r2SCAN meta-GGA gives F at a vacancy trap on the Ta sublattice of tantalum diboride [P6/mmm] (F next to 1 B, host B displaced off the lattice sites) (remark: the real crystal is probably full of vacancies, unlike this ideal one) a d_min(F-B) of 1.37 Å, a F–vacancy distance (vacancy on the nearest ideal Ta site) of 0.03 Å and an off-centre distance of F from the nearest B vacancy site of 2.4 Å.